DFT results

formula & symmetry & method & computed largest energy gap near the Fermi level [eV] & computed E_LUMO − E_HOMO [eV] \\
\hline
FrTl2F7 & Cmmm & DD-r2SCANH & 5.845 & 5.845 \\